| Compound | System | Theory | Remark | Calculated average energy of the spin-minority Zn p gap state, referenced to the valence-band maximum [eV] | Calculated lower edge of the minority-spin Zn p in-gap level relative to the valence band maximum [eV] | Calculated highest energy of the minority-spin Zn p-like gap state above the top of the valence band [eV] | Occupation of the Zn p level in the gap, minority spin [%] | Share on Zn of the minority-spin Zn p level in the gap [%] |
|---|---|---|---|---|---|---|---|---|
| Zn-substituted 3C-SiC (F-43m) at a doping level of 1.5×10²¹ atoms/cm³ (3.12% of C lattice positions) | periodically repeated neutral dopants, lattice constants fixed at the undoped r2SCAN values, no SOC | HSE06 on r2SCAN geometries | not checked against measurements; the valence band edge is ill-defined | 1.86 | 1.86 | 1.86 | 100 | 27 |